Computed values

With r2SCAN with half a core hole, we obtain for an O atom (neighbours Zn at 1.85 Å (which has 3 O), Ga at 1.90 Å (4 O), In at 2.12 Å (3 O); 2.68 Å from the defect) at an O vacancy (charge 0; the missing O was bonded to 2 In and 1 Zn; nearest metals In at 2.1 Å, In at 2.2 Å, Zn at 2.5 Å, Zn at 2.8 Å and Zn at 3.6 Å) in low-density amorphous InGaZnO4 (4.75 g/cm³) (1 eV broadening, energy scale calibrated to ZnO's measured peak) (remark: not checked against measurements; a learned potential made the glass) a X-ray absorption cross-section σ at O K-edge peak 1 of 3 of 1.19 Mb, a cross section at the 2nd of 3 maxima in the O K-edge NEXAFS of 0.54 Mb and an O K-edge absorption cross section at the 3rd of 3 peaks of 0.51 Mb.